{"compound": "titanium aluminum antimonide Ti₅AlSb₂", "space_group": "I4/mcm", "system": "(001) slab", "method": "r²SCAN", "surface energy [J/m²]": 1.7}
{"compound": "rubidium copper oxide Rb₃CuO₂", "space_group": "P4₁2₁2", "system": "(102) slab", "method": "r²SCAN", "surface energy [J/m²]": 0.3}